{"formula": "orthorhombic Br1 H1 O1 Zn1", "sg": "Pna2_1", "xc": "DD-r²SCANH with spin-orbit coupling", "excess of the smallest direct bandgap over the fundamental bandgap at the DD-r2SCANH level [eV]": 0.00}
{"formula": "chalcopyrite AgAlSe2", "sg": "I-42d", "xc": "DD-r²SCANH with spin-orbit coupling", "excess of the smallest direct bandgap over the fundamental bandgap at the DD-r2SCANH level [eV]": 0.00}